First-principles data

- K2Mn3Br8 (C2/m): r²SCAN+U+rVV10 m*_h,∥c 7.9 mₑ, b-axis hole effective mass 12 mₑ
- CsK₂TcO₄ (I-42m): r2SCAN ab-plane hole mass 37 mₑ, m*_h,∥c 26 mₑ
- Ba2CaWO6 (C2/m): r2SCAN m*_h,∥c 3.0 mₑ, b-axis hole effective mass 3.1 mₑ, m_h* normal to the bc plane 3.5 mₑ
- InAlAs2 (R3m): r²SCAN+rVV10 ab-plane hole mass 0.29 mₑ, m*_h,∥c 1.4 mₑ
- Sb2TeS5 (Cmcm): r²SCAN+rVV10 hole mass along the a-axis 0.17 mₑ, b-axis hole effective mass 1.4 mₑ, m*_h,∥c 2.3 mₑ
- Li₂UPuBr₈ (P2/m): r²SCAN+U b-axis hole effective mass 25 mₑ
- La₅Ti₄O₁₅ (P2₁/c): r²SCAN+U hole mass along the a-axis 0.82 mₑ, b-axis hole effective mass 2.1 mₑ
- C₁₀H₁₆N₄O₈P₂ (P-1): r²SCAN+rVV10 hole mass along the a-axis 3.0 mₑ
- C₁₂H₁₂I₂N₂Zn (C2/c): r²SCAN+rVV10 b-axis hole effective mass 1.4 mₑ, hole mass along the a-axis 5.6 mₑ
- CsNaCuAs (P21/m): r²SCAN+rVV10 hole effective mass at 5° from the c axis 0.69 mₑ, b-axis hole effective mass 1.4 mₑ, hole effective mass m_h* at 5° from the (100) normal 2.0 mₑ
- LuCrPoO6 (P-31c): r2SCAN ab-plane hole mass 2.2 mₑ, m*_h,∥c 6.6 mₑ
- La₅Ir₂O₁₂ (C2/m): r2SCAN b-axis hole effective mass 2.1 mₑ, hole mass along the a-axis 12 mₑ, effective mass of holes along c* 42 mₑ
- LiAgMnCl₆ (P-31c): r²SCAN+U ab-plane hole mass 1.1 mₑ, m*_h,∥c 0.80 mₑ
- Pb(OH)Br (Pnma): r2SCAN b-axis hole effective mass 1.3 mₑ, m*_h,∥c 1.6 mₑ, hole mass along the a-axis 1.6 mₑ
- C15H6F4INO (P21): r²SCAN+rVV10 hole mass along the a-axis 7.1 mₑ, b-axis hole effective mass 7.3 mₑ
- PbFCl-type barium fluoroiodide: r²SCAN+rVV10 ab-plane hole mass 1.3 mₑ, m*_h,∥c 16 mₑ